Calculated properties

compound, space group, case, functional, remark, result
Cu2InAlO4, C2/m, -0.5% biaxial strain in the (001) plane, r²SCAN, doubtful, hole mass (harmonic mean over directions) 3.054 m_e
TiPbLa2O6, "R-3, no. 148", +3.6% equibiaxial strain in (0001), GGA-PBE, doubtful, hole mass (harmonic mean over directions) 1.820 m_e
PtNaRbI6, "F-43m, no. 216", -, GGA-PBE, doubtful: the gap is so narrow that the bands may be inverted, hole mass (harmonic mean over directions) 0.725 m_e
Bi2AuAgK4, "C2/m, no. 12", -0.5% equibiaxial strain in (100), GGA-PBE, -, "hole mass (harmonic mean over directions) 1.163 m_e; energy relative to the unstrained cell 0.176 meV/atom; mean in-plane stress, positive in tension -0.114 GPa"
NaK2AsCl6, "Fm-3m, no. 225", -, GGA-PBE, -, hole mass (harmonic mean over directions) 2.391 m_e
Al2Ga3P5, "I-4m2, no. 119", -, LAK, -, hole mass (harmonic mean over directions) 0.309 m_e
Zn2ScAl3O8, R-3m, -, GGA-PBEsol, -, hole mass (harmonic mean over directions) 1.314 m_e
TiHfPb2O6, "P4mm, no. 99", -, PBEsol+U, -, hole mass (harmonic mean over directions) 0.547 m_e
Ti4PdPt3Sn4, P-43m, +4.5% shear strain between [110] and [001], GGA-PBEsol, -, hole mass (harmonic mean over directions) 0.773 m_e; energy relative to the unstrained cell 8.354 meV/atom; shear stress 3.057 GPa
tetragonal strontium titanate, -, -2% equibiaxial strain in (001), GGA-PBE, doubtful, hole mass (harmonic mean over directions) 1.721 m_e
In2GaP3, P3m1, -, DFT-LDA, -, hole mass (harmonic mean over directions) 0.137 m_e
Zr2CaSrO6, "P4/mmm, no. 123", -, GGA-PBE, doubtful, hole mass (harmonic mean over directions) 1.303 m_e